Calculated properties

Calculations on cubic Ba1 Cr1 H6 Na1 (F-43m, #216) with r2SCAN meta-GGA yield a maximum spin moment within an atomic sphere of 2.08 μB. Calculations on CaFeNiAs2 (I-4m2) with r2SCAN meta-GGA yield a maximum spin moment within an atomic sphere of 2.59 μB.